DFT results

C13H20N2O (P-1, no. 2)
functional: r²SCAN+rVV10
hole eff. mass (16° from [110]): 3.8 m_e
hole eff. mass (7° from [1−10]): 7.0 m_e

K2MnP2O7 (P21/c)
functional: r²SCAN+U
minimum P–O interatomic distance: 1.51 Å
minimum Mn–O interatomic distance: 2.15 Å
minimum K–O interatomic distance: 2.72 Å

LaMoB4 (Pbam, no. 55)
functional: r²SCAN
B 2p electron count per atom (filled states): 2.4
centroid of the occupied B 2p PDOS (E_VBM = 0): -3.73 eV

Cr5Os (P4/mmm, no. 123)
functional: r²SCAN
Cr 3d PDOS at EF (states/eV/Cr atom): 0.42
Os 5d PDOS at EF (states/eV/Os atom): 0.81